DFT results

Calculations on an ordered monolayer of the phosphonic acid C4H11O3P (R-PO(OH)2 → RPO3H* + H*, R = butyl, H* on a surface anion) on bare rutile SnO2(110) (2.33 molecules per nm², 1 per cell) with r2SCAN+rVV10 on rev-vdW-DF2 geometries (remark: this kind of calculation missed its lab check; sensitive to the slab's thickness; such changes were mostly too negative; protons moved, so the layer isn't quite the equation's product) yield a change in work function on coating (the step in the vacuum level, with no band bending) of -1.24 eV.
With rev-vdW-DF2, we obtain for an ordered monolayer of the sulfonic acid C6H6O3S (R-SO3H → RSO3* + ½ H2, R = phenyl) on clean Ru(0001) single-crystal surface (surface density 3.97 molecules per nm², 2 in each cell) (remark: this kind of calculation missed its lab check; such changes were mostly too negative) a change in work function on coating of -2.90 eV.